First-principles data

compound, system, theory, remark, result
wurtzite GaN, "complex of In at the Ga position and a F interstitial, charge 0, spin 1/2, about C1 symmetry, nucleus: Ga with 4 N at 1.90 to 1.93 Å, 1.9 Å from the atom with the most spin", DD-PBE0 on HSE06 geometries, "this charge is never the stable one; the sign means little, as η is near 1", e²qQ/h for ⁶⁹Ga 15.0 MHz
β-Ga₂O₃, "complex of Ca at the Ga position and In at the Ga position, charge +1, spin 1, on the Ga site with 6 O at a mean 2.00 Å and the Ga site with 6 O at a mean 2.00 Å, about C1 symmetry, nucleus: Ga with 4 O at 1.80 to 1.90 Å, 3.88 Å from the atom with the most spin", PBEsol on HSE06 geometries, -, e²qQ/h for ⁶⁹Ga 26.4 MHz; atomic spin population (Voronoi partitioning) -0.003 electrons